Simulation summary

r2SCAN on r2SCAN+rVV10 geometries run on bare Ru(0001), N atom (bonded to 2 C and Ta, and to Ru of the surface; one of 2 alike) of intact adsorbed Ta(NtBu)(NEt2)3, coverage 0.63 per nm² finished: Bader charge of N (ground state) = -1.15 e, Bader charge of N (with the core hole, counting its charge) = -1.16 e, adsorbate's gain of Bader electrons with the core hole (which overstates the charge transfer) = 0.69
rev-vdW-DF2 run on bare Ir(111), band of the antisymmetric C-H stretch of CH3 bonded to N (the 2nd highest in wavenumber of 3 such; 8 modes per cell) at the reacting site after the step Hf(NMe2)4 → Hf(NMe2)3* + NMe2*, 1.0 nm² cell (remark: such values missed their lab check in r2SCAN+rVV10; the product may have lower forms) finished: harmonic wavenumber (intensity-weighted mean) = 2929 cm-1
HISS run on near-interface O vacancy complexed with 2 F atoms at Si4O5N2/Si(001), 1.5 Å into the amorphous Si4O5N2 from interface 1 (remark: one site in one model; not checked against measurements) finished: binding energy (positive if bound) relative to 2 free F atoms (charge 0 before and after) = 10.21 eV, binding energy (positive if bound) relative to 2 free F atoms (Fermi level at the VBM of Si) = 10.21 eV, binding energy (positive if bound) relative to 2 free F atoms (Fermi level at mid-gap of Si) = 10.21 eV, binding energy (positive if bound) relative to 2 free F atoms (Fermi level at the CBM of Si) = 10.21 eV
PBEsol on HSE06 geometries run on monoclinic HfO2 in P21/c, Nb on Hf's site next to a vacancy of O, charge +2, spin 1/2, on the O site with 3 Hf at a mean 2.08 Å, about C1 symmetry, nucleus: Hf with 6 O at 2.02 to 2.21 Å, 3.47 Å from the atom with the most spin finished: net spin on the atom (in its Voronoi cell) = 0.137 electrons
r²SCAN run on amorphous In-Ga oxide (In:Ga = 1:5), Ga atom (bonded to 4 O; 3.41 Å from the defect) (the higher in shift of 2 such) at an O vacancy with two H 4.0 and 5.8 Å away (charge +2; as one H on metal and a hydroxyl; the missing O was bonded to 3 Ga; the metals nearest to the vacant site are Ga at 2.1 Å, Ga at 2.2 Å, Ga at 2.6 Å, Ga at 2.8 Å and Ga at 3.0 Å) (remark: not checked against measurements; a learned potential made the glass; includes a lasting rearrangement of the glass; without the cell's charged background, about 0.2 eV higher per unit of positive charge; with the core hole its sign may differ) finished: initial-state Ga 1s binding-energy shift (relative to its element's mean in the defect-free film) = 0.51 eV, initial-state Ga 1s binding-energy shift (relative to the same atom without the defect) = 0.27 eV
HSE run on indium phosphide, interstitial indium, in its lowest form at each charge finished: isotropic principal value of the elastic dipole (positive if it expands the crystal) (charge +2, Fermi level at the valence band top) = 13.8 eV
HSE06 on r2SCAN geometries run on a-InGaZnO (In:Ga:Zn = 3:2:1), In atom (with a share of the trapped electrons; neighbours O at 2.12, 2.18, 2.20 and 2.32 Å; nearest metal Ga at 2.68 Å; 2.12 Å from the defect) at an O vacancy (charge 0; the missing O was bonded to 2 In, 1 Ga and 1 Zn; nearest metals Ga at 1.5 Å, In at 2.1 Å, In at 2.6 Å, Zn at 2.9 Å and Zn at 3.0 Å) (remark: such values missed their lab check, which had only other elements; a learned potential made the glass) finished: quadrupole coupling C_Q of ¹¹⁵In = -233 MHz, field-gradient asymmetry η = 0.69
r2SCAN + transition-state theory run on oxygen interstitial (O_i) in a-In-Ga-Zn-O with In:Ga:Zn = 1:3:6, mean over sites (remark: a learned potential made the glass; not checked against measurements; it may sooner change its charge at most sites; a lower hop is often missed) finished: log10 of the lowest-barrier hop's rate per second (charge 0, the O-O bond passes to another pair of O, at 100 °C) = -0.5, log10 of the lowest-barrier hop's rate per second (charge 0, the O-O bond passes to another pair of O, at 250 °C) = 3.3, log10 of the lowest-barrier hop's rate per second (charge 0, the O-O bond passes to another pair of O, at 400 °C) = 5.5